formula; space group; functional; mismatch between 17 × 10⁻⁶/K and the mean linear thermal expansion at 300 K by HSE06 [10⁻⁶/K]
orthorhombic AlLa3O6; Cmc21; derived from first-order quasi-harmonic phonons in HSE06 (with r²SCAN's k-mesh correction); 7.11
rhombohedral AlCdSbTe; R3m; derived from first-order quasi-harmonic phonons in HSE06 (with r²SCAN's k-mesh correction); 11.55
α-PbO2-type zinc(II) fluoride; -; derived from first-order quasi-harmonic phonons in HSE06 (with r²SCAN's k-mesh correction); 5.53
α-calcium difluoride; -; derived from first-order quasi-harmonic phonons in HSE06 (with r²SCAN's k-mesh correction); 3.73